compound & system & method & remark & ¹⁷O quadrupole coupling C_Q (eQV_zz/h) [MHz] \\
\hline
amorphous InGaZnO4 of low density (5.53 g/cm³) & O atom (bonded to 2 In and 1 Zn; 3.43 Å from the defect) at an O vacancy (charge 0; the missing O was bonded to 1 In, 2 Ga and 1 Zn; nearest metals Zn at 1.5 Å, Ga at 1.7 Å, Ga at 2.3 Å, In at 2.4 Å and Ga at 3.7 Å) & HSE06 on r2SCAN geometries & such values missed their lab check; a learned potential made the glass & 5.33 \\